Simulation summary

Crystal	Space group	System	Theory	Remark	Result
C4H4N8	P21/c	at 2 GPa	r2SCAN+D3(BJ)	-	lowest optical phonon at the zone centre (negative if imaginary) 43.76 cm⁻¹
potassium gold sulfide KAuS$_{2}$	Cmcm, no. 63	-	DFT-PBEsol	-	mean electron effective mass 0.54 m_e
Magnéli phase V$_{9}$O$_{17}$	-	ε$_{biax}$ = +0.75% in the (001) plane	r2SCAN-L	-	spin polarisation near the Fermi level 98.01 %
titanium niobium molybdenum oxide TiNbMo$_{2}$O$_{6}$	R3, no. 146	under 2.5 GPa pressure	DFT-PBEsol	doubtful	volume 10.5 Å³/atom
FePd$_{4}$ intermetallic	I4/m, no. 87	ferromagnetic alignment	DFT-r2SCAN	-	largest spin moment on one atom 3.438 μB
calcium manganese fluoride CaMnF$_{6}$	R-3, no. 148	-	OFR2	-	net magnetic moment 0.38 μB/atom
magnesium cadmium mercury sulfide MgCdHgS$_{3}$	C222$_{1}$, no. 20	-	DFT-HSE06	-	calculated band gap 2.11 eV
calcium mercury germanide CaHgGe	P4/nmm, no. 129	-	DFT-HSE06	-	calculated band gap 0.00 eV
SiF$_{4}$ (silicon tetrafluoride)	C2/c, no. 15	-	GW (G₀W₀@r2SCAN)	-	calculated band gap 13.15 eV
In2Bi	Fm-3m	-	DFT-PBEsol	-	density of states within about 0.2 eV of the Fermi level 0.714 states/eV per atom
HfTaZr intermetallic	P4/nmm, no. 129	-	DFT-r2SCAN	-	density of states within about 0.2 eV of the Fermi level 1.625 states/eV per atom
BaSbTe$_{2}$F	C2/m, no. 12	-	HSE06+D3(BJ)	-	calculated band gap 0.55 eV
LuOBr (lutetium oxybromide)	Pmmn, no. 59	using the ScOBr cell parameters	r2SCAN+D3(BJ)	-	mean distance to the nearest neighbour 2.321 Å; mean distance from the Lu site to its 4 nearest neighbours 2.168 Å
Ag3PSe4	Pmn21	-3% biaxial strain in the (001) plane	PET-OMat-S+D3(BJ) (machine-learned potential)	-	volume 22.9 Å³/atom
PbC$_{2}$O$_{4}$ (lead oxalate)	C2/c, no. 15	ε$_{biax}$ = +1.6% in the (010) plane	r2SCAN+rVV10	-	longest distance from O to its first shell of neighbours 1.269 Å; strain normal to the (010) plane -1.949 %
Al2SSe2	I41md	-2.4% uniaxial strain along [110]	PBE0	-	calculated band gap 4.27 eV